Computed values

[r2SCAN+rVV10] Sr5InS6 [C2/m, no. 12]: effective mass mn* for electrons 8° away from [101] = 6.1 m_0, b-axis electron effective mass = 8.3 m_0, effective mass mn* for electrons 8° away from [10−1] = 8.5 m_0
[r²SCAN] niobium dioxyfluoride (NbO2F) [Amm2, no. 38]: b-axis electron effective mass = 0.29 m_0, a-axis electron effective mass = 0.40 m_0, electron effective mass me* along the c direction = 46 m_0
[r²SCAN] Eu3(BO3)2F3 [C2/c, no. 15]: me* (4° from [100]) = 34 m_0
[r2SCAN+rVV10] HgSb2Se2Cl2 [C2/m, no. 12]: me* (29° from c*) = 0.076 m_0, b-axis electron effective mass = 0.87 m_0, effective mass mn* for electrons 7° away from [10−1] = 0.88 m_0
[r²SCAN] Ba3Ho2WO9 [P-3m1]: me* (∥ ab) = 1.0 m_0, electron effective mass me* along the c direction = 1.6 m_0
[r2SCAN+U+rVV10] Cr3TeI6Cl [P3m1]: me* (∥ ab) = 1.0 m_0
[r2SCAN+rVV10] KYPo2 [R-3m, no. 166]: me* (∥ ab) = 0.42 m_0, electron effective mass me* along the c direction = 0.80 m_0
[r2SCAN+rVV10] BaAsSe2F [P-1]: me* (8° from [100]) = 0.37 m_0, electron effective mass me* (8° off the b-axis) = 1.4 m_0, effective mass of electrons along the ab-plane normal = 50 m_0